| Crystal | Symmetry | System | Functional | Remark | Result |
|---|---|---|---|---|---|
| zinc blende BP | F-43m, no. 216 | Mo interstitial (Mo_{i}), neutral defects at 1e20 cm⁻³ | r2SCAN + T-matrix and Boltzmann transport | this method missed its lab check; may not be converged in the phonon mesh; rough, as an atom is too loosely held to be harmonic | loss of lattice thermal conductivity (LTC) at 300 K 85 %; increase in inverse thermal conductivity at 300 K 12 m K/kW |
| zinc-blende GeSi | F-43m | Au on Ge's site, ordered model, charge +1, no free-carrier scattering, 1e20 defects/cm³ | PBEsol (partly with r2SCAN force constants) + T-matrix and Boltzmann transport | the same calculation in r2SCAN missed its lab check on dopants that give free carriers; rough, as its electronic state depends on the k-points; the real, disordered material conducts heat much less well; the force constants are rough | loss of lattice thermal conductivity (LTC) at 300 K 81 %; increase in inverse thermal conductivity at 300 K 39 m K/kW |
| GaInZnO4 | R3m, no. 160 | In-site Ce (Ce_{In}), ordered approximant, 1e20 defects/cc, each with charge +1, excl. free-carrier scattering, directional avg. | r2SCAN + T-matrix and Boltzmann transport | this method missed its lab check on dopants that give free carriers; the defect's scattering is probably a little low; the real, disordered material conducts heat much less well; probably a little high, from the phonon mesh | loss of lattice thermal conductivity (LTC) at 300 K 7.8 %; increase in inverse thermal conductivity at 300 K 3.5 m K/kW |
| zinc-blende InAs | F-43m | Mo on In's site, charge +1, 2 unpaired electrons, no free-carrier scattering, 1e20 defects/cm³ | HSE06 (partly with r2SCAN force constants) + T-matrix and Boltzmann transport | the same calculation in r2SCAN missed its lab check on dopants that give free carriers; the defect's scattering is probably a little low; leaves out scattering by the defect's spin or reorientation | loss of lattice thermal conductivity (LTC) at 300 K 24 %; increase in inverse thermal conductivity at 300 K 12 m K/kW |
| diamond (C) | - | substitutional Co (Co_{C}), q = -2, S = 3/2, without phonon–carrier scattering, n_def = 1×10²⁰ cm⁻³ | HSE06 (partly with r2SCAN force constants) + T-matrix and Boltzmann transport | the same calculation in r2SCAN missed its lab check on dopants that give free carriers; leaves out scattering by the defect's spin or reorientation; from a small supercell, whose images affect the defect strongly | loss of lattice thermal conductivity (LTC) at 300 K 76 %; increase in inverse thermal conductivity at 300 K 1.2 m K/kW |
| wurtzite ZnO | P63mc | Sb on Zn's site, charge +2, 1 unpaired electron, no free-carrier scattering, 1e20 defects/cm³, averaged over directions | HSE06 (partly with r2SCAN force constants) + T-matrix and Boltzmann transport | the same calculation in r2SCAN missed its lab check on dopants that give free carriers; the defect's scattering is probably a little low; leaves out scattering by the defect's spin or reorientation | loss of lattice thermal conductivity (LTC) at 300 K 63 %; increase in inverse thermal conductivity at 300 K 31 m K/kW |
| β-Si3N4 | P6_3/m, no. 176 | Si-site Ir (Ir_{Si}), charge state +1, free-carrier scattering neglected, defect concentration 1 × 10²⁰ cm⁻³, directionally averaged | HSE06 (partly with r2SCAN force constants) + T-matrix and Boltzmann transport | the same calculation in r2SCAN missed its lab check on dopants that give free carriers; the defect's scattering is probably a little low; this method makes the pure crystal's conductivity far too high; a defect's relative effect may be much too large | loss of lattice thermal conductivity (LTC) at 300 K 74 % |
| bixbyite In2O3 | Ia-3, no. 206 | Si interstitial (Si_{i}), net charge +4 per defect, number density 1 x 10^20/cm^3, scattering by free charge carriers excluded | r2SCAN + T-matrix and Boltzmann transport | this method missed its lab check on dopants that give free carriers; the defect's scattering is probably a little low | loss of lattice thermal conductivity (LTC) at 300 K 37 %; increase in inverse thermal conductivity at 300 K 43 m K/kW |
| 4H-SiC | - | Si-site Nb (Nb_{Si}), orientation-averaged, quasicubic silicon position in the 4H lattice, net charge -1, 2 unpaired e⁻, defect conc. 1 x 10^20 cm^-3, free-carrier scattering not included | HSE06 (partly with r2SCAN force constants) + T-matrix and Boltzmann transport | the same calculation in r2SCAN missed its lab check on dopants that give free carriers; the defect's scattering is probably a little low; leaves out scattering by the defect's spin or reorientation; rough, as its electronic state depends on the k-points | loss of lattice thermal conductivity (LTC) at 300 K 64 %; increase in inverse thermal conductivity at 300 K 3.8 m K/kW |
| rutile SnO2 | - | Cu interstitial (Cu_{i}), q = +2, spin 1/2, defects at 1×10²⁶ m⁻³, phonon-electron scattering omitted, mean over crystal directions | HSE06 (partly with r2SCAN force constants) + T-matrix and Boltzmann transport | the same calculation in r2SCAN missed its lab check on dopants that give free carriers; the defect's scattering is probably a little low; leaves out scattering by the defect's spin or reorientation | loss of lattice thermal conductivity (LTC) at 300 K 38 %; increase in inverse thermal conductivity at 300 K 13 m K/kW |
| zinc blende ZnTe | - | Zn-site Al (Al_{Zn}), net charge +1 per defect, number density 1 x 10^20/cm^3, scattering by free charge carriers excluded | r2SCAN + T-matrix and Boltzmann transport | this method missed its lab check on dopants that give free carriers; the defect's scattering is probably a little low | loss of lattice thermal conductivity (LTC) at 300 K 9.8 %; increase in inverse thermal conductivity at 300 K 6.0 m K/kW |
| w-AlN | - | Fe interstitial (Fe_{i}), q = +3, spin 1/2, defects at 1×10²⁶ m⁻³, phonon-electron scattering omitted, mean over crystal directions | r2SCAN + T-matrix and Boltzmann transport | this method missed its lab check on dopants that give free carriers; the defect's scattering is probably a little low; leaves out scattering by the defect's spin or reorientation | loss of lattice thermal conductivity (LTC) at 300 K 56 %; increase in inverse thermal conductivity at 300 K 3.6 m K/kW |
| β-Ga2O3 | - | O-site Si (Si_{O}), 3-fold O site (2 tetrahedral Ga neighbors), q = 0, off-site Si configuration, n_def = 1e20 cm⁻³, isotropic average | r2SCAN + T-matrix and Boltzmann transport | this method missed its lab check; probably a little high, from the phonon mesh | loss of lattice thermal conductivity (LTC) at 300 K 22 %; increase in inverse thermal conductivity at 300 K 15 m K/kW |